Task: estimate the r²SCAN with HSE06 band edges result for B on O's site in Cu2O (space group Pn-3m).
Answer: highest stable charge 1 e and lowest stable charge -1 e

Task: estimate the HSE06 ΔSCF on r²SCAN+rVV10 geometries result for a C atom (bonded to 3 H and C) of gaseous trimethyl(methylcyclopentadienyl)platinum (Pt(MeCp)Me3) (molecule in vacuo) (remark: its lab check passed, but lacked some of these elements).
Answer: core-level C 1s binding energy (from the vacuum level, calibrated to one measured line) 290.82 eV and core-level C 1s binding-energy shift (relative to C bonded to 4 H in gaseous CH4) -0.02 eV

Task: estimate the r2SCAN result for an O atom (bonded to 1 In, 1 Ga and 1 Zn; 2.65 Å from the defect) at interstitial H (charge -1; as H on metal; nearest metals Ga at 1.6 Å, Zn at 2.4 Å, Ga at 3.3 Å, Zn at 3.4 Å and Zn at 3.5 Å) in amorphous InGaZnO4 of low density (4.75 g/cm³) (remark: such values missed their lab check; a learned potential made the glass; usually not the lowest form at this charge).
Answer: quadrupole coupling C_Q of ¹⁷O 4.02 MHz and field-gradient asymmetry η 0.45

Q: What does transition-state theory on r²SCAN+rVV10 give for the reaction O-H* + Ru(EtCp)2 → O-Ru(EtCp)* + EtCpH (Ru(EtCp)2 = bis(ethylcyclopentadienyl)ruthenium) at a full inhibitor layer of (3-aminopropyl)triethoxysilane (bound by APTES + H* → SiC7H18NO2* + C2H6O; 1.4 per nm²), less one molecule per cell, on amorphous SiO<sub>2</sub> surface with an OH density of 4.1 nm⁻² (cell footprint 1.45 nm², gas pressure set to 10 Pa) (remark: not checked against measurements; one patch of a glass that a learned potential made; the slab has a lower form; with estimated vibrations)?
A: The log10 of the rate constant of desorption of the gaseous product in s⁻¹ (250 °C) is 3.0 and the log10 of the forward rate per site in s⁻¹, ignoring the reverse reaction (250 °C) is -15.8.

Task: estimate the r²SCAN+rVV10//rev-vdW-DF2 result for the reaction SiHI* → SiH* + I* on Ni/Si-terminated NiSi(111) (remark: the same calculation in rev-vdW-DF2 missed its lab check).
Answer: activation barrier from the adsorbed reactant 0.36 eV

Q: What does r²SCAN+rVV10 on rescaled PBEsol geometries give for the (750) W surface (space group Im-3m, no. 229) (unreconstructed (110) vicinal) (remark: not checked against measurements)?
A: The surface energy is 4.2 J/m2.
Experiment gives W (Im-3m) a mean surface energy of 2.9 J/m².

Task: estimate the r2SCAN result for diffusion of the Al vacancy along the coincidence interface of NiAl(110) with Ta-terminated WC-type TaN(0001) (matched at 13:20 surface cells, rotated by 16.1°, TaN strained by 1.5% and -0.6%) (remark: this method missed its lab check; an idealized interface; may depend on the cell's width).
Answer: segregation energy from the same defect in bulk NiAl (negative if bound) -1.34 eV

Task: estimate the LC-ωPBE-D3(BJ)/SMD//B3LYP-D4 result for the reaction of Si(NH<sub>2</sub>)<sub>2</sub>F-NHSiH<sub>3</sub> (SiN cluster model) with liquid water to break the Si-N bond (microsolvated by 3 additional waters, in pure water, associative channel) (remark: this method missed its lab check; the change with temperature is unreliable; ωB97M-V's Si-N barriers are far below those from measured etch rates).
Answer: log10 of the Eyring rate per bond in s⁻¹ (80 °C, in pure water) 2.5 and log10 of the Eyring rate per bond in s⁻¹ (160 °C, in pure water) 2.4

Task: estimate the r²SCAN+rVV10 result for antipolar o-Hf<sub>0.5</sub>Zr<sub>0.5</sub>O<sub>2</sub> (Pbca) with Ce substituted at 6.25% of the cation sites (in-plane cell vectors of the polar phase's (111) plane scaled by +3% biaxial strain, own orientation of lowest energy, one special quasi-random Hf<sub>15</sub>Zr<sub>15</sub>Ce<sub>2</sub>O<sub>64</sub> cell).
Answer: mean Bader charge of Ce 2.42 e, mean Bader charge of Hf 2.73 e, mean Bader charge of Zr 2.69 e and mean Bader charge of O -1.35 e

Q: What does optB88-vdW//r²SCAN+rVV10 give for the reaction Si(OH)(OtBu)3 → C12H27O4Si* + H* (by O-H scission; Si(OH)(OtBu)3 = tris(tert-butoxy)(hydroxy)silane) on Mo (110), bare (1.12 nm² surface unit cell) (remark: not checked against measurements)?
A: The reaction energy (from the separated reactants to the adsorbed products, with the surface annealed) is -3.43 eV.

Task: estimate the PBEsol on r²SCAN+rVV10 geometries result for a polar Pca2_1 Hf<sub>0.5</sub>Zr<sub>0.5</sub>O<sub>2</sub>(001) slab between two VN(110) electrodes held at the same potential (8 cation planes thick, ordered alloy, rock-salt VN strained to fit the film, single domain, polarization counted from cubic fluorite) (remark: not checked against measurements; the electrode is strained by up to 6.4%; an electrode reconstructed; an interface reacted).
Answer: out-of-plane electric field in the film (negative if it opposes the polarization) -1.6 MV/cm

Task: estimate the a collision-limit estimate on r²SCAN-D4//PBE0-D3(BJ) result for the gas-phase reaction [SnEt2]2 → 2 SnEt2 (remark: not checked against measurements).
Answer: log10 of an upper bound on the high-pressure rate constant in s⁻¹ (200 °C) 4.3, log10 of an upper bound on the high-pressure rate constant in s⁻¹ (300 °C) 6.9 and log10 of an upper bound on the high-pressure rate constant in s⁻¹ (400 °C) 8.7